bixbyite In2O3 [Ia-3, no. 206], Rh at the In position, charge +1, spin 1/2, on the In site with 6 O at a mean 2.18 Å, about Ci symmetry, nucleus: In with 6 O at 2.11 to 2.29 Å, 3.34 Å from the atom with the most spin, mean of 2 alike; DFT-HSE06 (remark: the sign means little, as η is near 1); ¹¹⁵In nuclear quadrupole coupling constant -153 MHz; EFG asymmetry parameter η 0.94